First-principles data

Task: estimate the PET-OMAD-S (machine-learned potential) result for tetragonal Be₄NaAs₃ in P4/mmm.
Answer: formation energy from the elements -0.2 eV atom⁻¹

Task: estimate the hybrid DFT (HSE06) result for Mg5ZnSTe5 in P3m1.
Answer: computed lowest direct band-gap energy E_dir 2.428 eV and direction-averaged hole mass m_h (harmonic mean) 0.530 m_0

Task: estimate the DFT-PBEsol result for tetragonal PbBiBa₂S₆ in P4/mmm.
Answer: 589 nm reflectivity 23.86 %, RI at 589 nm 2.449, extinction coefficient at 589 nm 0.985, RI at 193 nm 1.341 and extinction coefficient at 193 nm 1.397

Q: What does SevenNet-l3i5 (machine-learned potential) give for trigonal MgGeZn₄O₆ in P3?
A: The bulk modulus B is 93 GPa.